{"formula": "Co2Ru4Ge2Si", "sg": "Amm2", "xc": "r2SCAN+rVV10", "remark": "doubtful: the cell and its end members may not have kept one structure", "formation energy referenced to the P-62m phases of Ru6Ge2Si and Co6Ge2Si [meV per atom]": -51.50}